According to r2SCAN+rVV10, the etch reaction HfF4(s) + 4 HBr(g) → HfBr4(g) + 4 HF(g) of bulk HfF4 [C2/c] has an energy change of the overall reaction per etched atom of 3.48 eV.